Simulation summary

Task: estimate the PET-MAD, on structures that it relaxed and DFT didn't result for a (103)-oriented surface of intermetallic Mn2FeAl3 (space group P4/mmm) (remark: on (103), N next to Al, H to Al and Fe).
Answer: dissociative adsorption barrier of gas-phase NH3 (MLIP, on MLIP-relaxed structures) 0.49 eV, dissociation barrier of adsorbed NH3 (MLIP, on MLIP-relaxed structures) 1.04 eV and transition-state energy E_TS for dissociative adsorption of NH3 (ML force field for both relaxation and energies) 0.494 eV

Q: What does PET-MAD, on structures that it relaxed and DFT didn't give for a (110)-oriented surface of L21 Co2VAl (remark: on (110), N next to V, H to Co and V)?
A: The dissociative adsorption barrier of gas-phase NH3 (MLIP, on MLIP-relaxed structures) is 0.26 eV, the dissociation barrier of adsorbed NH3 (MLIP, on MLIP-relaxed structures) is 1.08 eV and the transition-state energy E_TS for dissociative adsorption of NH3 (ML force field for both relaxation and energies) is 0.262 eV.

Task: estimate the PET-MAD, on structures that it relaxed and DFT didn't result for a (001)-oriented surface of zirconium silicon sulfide (space group P4/nmm) (remark: on (001), N next to Zr, H to S).
Answer: dissociative adsorption barrier of gas-phase NH3 (MLIP, on MLIP-relaxed structures) 1.43 eV, dissociation barrier of adsorbed NH3 (MLIP, on MLIP-relaxed structures) 2.07 eV, transition-state energy E_TS for dissociative adsorption of NH3 (ML force field for both relaxation and energies) 1.435 eV and E_ads(dissociated NH3, adjacent fragments, MLIP//MLIP) 1.43 eV

Q: What does PET-MAD, on structures that it relaxed and DFT didn't give for a (10-12)-oriented surface of lanthanum magnesium nickel germanide (LaMgNi2Ge2) (space group P-3m1) (remark: on (10−12), nearest to Ge and La)?
A: The dissociative adsorption barrier of gas-phase NH3 (MLIP, on MLIP-relaxed structures) is 0.20 eV, the dissociation barrier of adsorbed NH3 (MLIP, on MLIP-relaxed structures) is 1.15 eV, the transition-state energy E_TS for dissociative adsorption of NH3 (ML force field for both relaxation and energies) is 0.20 eV and the E_ads(dissociated NH3, adjacent fragments, MLIP//MLIP) is -0.60 eV.